Computed values

- single NO molecule on pristine unsupported hexagonal BL SiO₂, in its physisorption well on the way in: r2SCAN+rVV10 distance of its centre of mass from the sheet's mid-plane 4.37 Å, angle between the line from the molecule's N to its O and the normal that points away from the sheet 173 degrees, Bader charge of the molecule -0.01 e, shortest distance from the molecule's O to the sheet's O 3.11 Å, N-O bond length in the molecule 1.158 Å, largest displacement of an atom of the sheet 0.04 Å
- single HF molecule on suspended graphene with a one-ring hexavacancy whose 6 edge carbons are substituted by oxygen, at the physisorption minimum: r2SCAN+rVV10 distance of its centre of mass from the sheet's mid-plane 1.94 Å, lateral distance of its centre of mass from the defect's centre 0.91 Å, angle between the line from the molecule's F to its H and the normal that points away from the sheet 153 degrees, Bader charge of the molecule -0.02 e, shortest distance from the molecule's H to the sheet's O 1.88 Å, F-H bond length in the molecule 0.939 Å